We ran LDA on orthorhombic Sc₄Te₃SeCl₄ (Fmm2, orthorhombic) (remark: doubtful: it includes the strain energy of another functional's geometry) and found that its energy of mixing from ScSeCl and ScTeCl in the Pmmn structure is 9.567 meV/atom.
We ran r2SCAN+SOC on Sn substituting for Ga (12-fold site) in Y4PtGa12 (Im-3m) (1 in 24) (remark: doubtful) and found that its density of states within about 0.4 eV of the Fermi level is 0.275 states/eV per atom.
When the (001) facet of monoclinic KTiPSe₅ (C2/m, monoclinic) (d_slab = 13.1 Å) is calculated with HSE06, the computed band gap is 1.86 eV.
We ran HISS on Ca3ZnAl3Ge2 (P-62m) and found that its density of states within about 0.2 eV of the Fermi level is 0.247 states/eV per atom.
When the (110) facet of cubic TaMn₂Si (Fm3̄m, cubic) (d_slab = 8.2 Å) is calculated with HSE06, the density of states within about 0.2 eV of the Fermi level is 0.222 states/eV per atom, the spin polarisation near the Fermi level is -91.23 % and the largest spin moment on one atom is 3.331 μB.
We ran HSE06 on wurtzite AlN (P63mc) and found that its electron effective mass is 0.30 m_e.
When beta-MnB₄O₇ is calculated with EV93, the largest spin moment on one atom is 4.546 μB.
When Cr substituting for Ti in AlB2-type TiB2 (P6/mmm) (25% Cr) is calculated with HSE06, the density of states within about 0.4 eV of the Fermi level is 0.135 states/eV per atom, the spin polarisation near the Fermi level is 30.17 %, the net spin moment of the cell is 2.144 μB and the largest spin moment on one atom is 2.509 μB.
When orthorhombic NbTa₂NiAl₈ (Fmmm, orthorhombic) is calculated with SevenNet-0 (machine-learned potential), the formation energy is -0.37 eV/atom.
When cubic Sr₂CoTaO₆ (Fm3̄m, cubic) is calculated with HISS, the computed widest gap near the Fermi level is 4.863 eV.
When a slab model of the (110) surface of TiVCoAl (around 8 Å in thickness) is calculated with BEEF-vdW, the magnetic moment is 0.70 μB/atom.
We ran SevenNet-l3i5+D3(BJ) (machine-learned potential) on a two-dimensional (2D) nanosheet of rhombohedral ZrS₂ (R3̄m, rhombohedral) (layer count 1) and found that its formation energy is -1.53 eV/atom.
When the (112̄0) facet of hexagonal BaPdP (P6̄m2, hexagonal) (d_slab = 6.2 Å) is calculated with optPBE-vdW, the computed band gap is 0.00 eV.
We ran BEEF-vdW on Cr(Fe) (site 2 of 5) in orthorhombic Fe₇CoB₄ (Amm2, orthorhombic) (site fraction 1/21) (remark: doubtful: it includes the strain energy of another functional's geometry) and found that its substitution energy is 0.22 eV.
We ran GW (G₀W₀@r2SCAN) on rhombohedral La₂Cu₂SO₃ (R3̄m, rhombohedral) and found that its median energy of the optical transitions is 6.668 eV.
We ran vdW-DF-C09 on the (112̄0) facet of hexagonal RbLuO₂ (P6₃/mmc, hexagonal) (d_slab = 6.8 Å) (remark: doubtful: it includes the strain energy of another functional's geometry) and found that its surface energy is 1.17 J/m2.